Calculated properties

orthorhombic Mo2C(110) (7.4 Å film) was studied in PBEsol, where its surface formation energy equals 3.22 J m-2.